DFT results

CCHCHCHCHO/Rh(211); r2SCAN+rVV10//rev-vdW-DF2 (remark: the same calculation in rev-vdW-DF2 missed its lab check; the slab's lower magnetic state isn't used); formation energy (against CH4(g), H2O(g) and H2(g)) 4.48 eV
cyclo[C(CHC)CCCHCH] adsorbed on Ru(10-15); rev-vdW-DF2 (remark: this method missed its lab check); formation energy (against CH4(g) and H2(g)) 6.56 eV